With GGA-PBEsol, we obtain for MgTi4Co5 (space group R-3m) a mass per unit volume of 6.65 g/cc, an energy relative to competing phases of 7 meV/atom and a N(EF) of 0.70 per eV per atom.

With r2SCAN+rVV10, we obtain for orthorhombic Sr2Si a mass per unit volume of 3.42 g/cc, an energy relative to competing phases of -37 meV/atom and a crystal binding energy relative to isolated atoms of 3.38 eV/atom.

With r2SCAN+rVV10, we obtain for Ba2Bi2O2Te3 (space group C2/m) a mass per unit volume of 6.82 g/cc, an energy relative to competing phases of -67 meV/atom and a crystal binding energy relative to isolated atoms of 4.11 eV/atom.

Calculations on Ti3O4 (space group I4/mmm) with r²SCAN yield a mass per unit volume of 4.97 g/cc, an energy relative to competing phases of 40 meV/atom, a crystal binding energy relative to isolated atoms of 6.65 eV/atom and a N(EF) of 0.30 per eV per atom.

Calculations on Ti6AuIn (space group Pm-3) with GGA-PBEsol yield a mass per unit volume of 7.48 g/cc, an energy relative to competing phases of 0 meV/atom and a N(EF) of 1.07 per eV per atom.

With r²SCAN, we obtain for MnIr2Ga4 (space group R-3m) a mass per unit volume of 11.24 g/cc, an energy relative to competing phases of -41 meV/atom, a crystal binding energy relative to isolated atoms of 4.60 eV/atom and a N(EF) of 0.25 per eV per atom.

With r2SCAN+D4, we obtain for HfAsTe (space group Immm) a mass per unit volume of 9.10 g/cc, an energy relative to competing phases of 11 meV/atom and a N(EF) of 0.11 per eV per atom.

Calculations on CuV2O6 (space group P-1) with r²SCAN yield a mass per unit volume of 3.93 g/cc, an energy relative to competing phases of -5 meV/atom and a crystal binding energy relative to isolated atoms of 5.49 eV/atom.